rev-vdW-DF2 gives solid Ta(NMe2)4Cl (molecular crystal, space group P21/c, 4 formula units per primitive cell) an average length of the Ta–Cl bonds of 2.513 Å, an average length of the Ta–N bonds of 1.999 Å, a shortest Cl···H contact between neighbouring molecules of 2.67 Å, a smallest intermolecular H–H separation of 2.14 Å and a shortest C···H contact between neighbouring molecules of 2.88 Å.